barium silver oxide Ba₂AgO₄ (I4/mmm)
functional: HSE
remark: doubtful: it includes the strain energy of another functional's geometry
formation energy: -1.45 eV per atom

Y-Ni-Al compound YNiAl₂ (Cmcm)
functional: GGA-PBEsol
formation energy: -0.66 eV per atom

indium gallium aluminum arsenide In₃GaAl₄As₈ (Pm)
functional: GGA-PBEsol
formation energy: -0.31 eV per atom

Pd5BiSe2 (I4/mmm)
functional: rVV10
formation energy: -0.22 eV per atom

Sr-Au-Cu compound Sr₂AuCu (P2₁/m)
functional: PET-OMat-S (machine-learned potential)
formation energy: -0.44 eV per atom

La6GeSe5 (C2/m)
functional: GGA-PBEsol
formation energy: -1.86 eV per atom

yttrium scandium carbide YSc₅C₂ (C2/m)
functional: RPA@r²SCAN
formation energy: -0.35 eV per atom

orthorhombic germanium(II) sulfide, 2D sheet, layer count 1
functional: DFT-LDA
remark: doubtful: it includes the strain energy of another functional's geometry
formation energy: -0.23 eV per atom

hafnium titanium nitride HfTi₂N (Cmmm)
functional: GGA-PBEsol
formation energy: -1.11 eV per atom

Mo₂SeTe₃ (P2/m), 2D sheet, layer count 1
functional: r²SCAN
remark: doubtful: it includes the strain energy of another functional's geometry
formation energy: -0.38 eV per atom

lanthanum hafnium germanide LaHfGe₃ (P6₃/mmc)
functional: SOGGA
remark: doubtful: it includes the strain energy of another functional's geometry
formation energy: -0.76 eV per atom

Ti-Cu-Au compound TiCu₇Au₂ (C2/m)
functional: SG4
remark: doubtful: it includes the strain energy of another functional's geometry
formation energy: -0.07 eV per atom

niobium molybdenum titanium oxide NbMoTi₂O₈ (C222)
functional: r²SCAN
formation energy: -2.88 eV per atom

Sc-Ni-In compound Sc₂NiIn (P4/mmm)
functional: r²SCAN
formation energy: -0.53 eV per atom

calcium lutetium oxide Ca₃Lu₄O₉ (R3)
functional: SevenNet-l3i5 (machine-learned potential)
formation energy: -3.34 eV per atom

zinc orthosilicate (I4̄2m)
functional: GGA-PBEsol
formation energy: -2.09 eV per atom
experiment: Zn2SiO4 (R-3): formation enthalpy = -1636.7 kJ/mol, or -2.4233 eV/atom (298 K)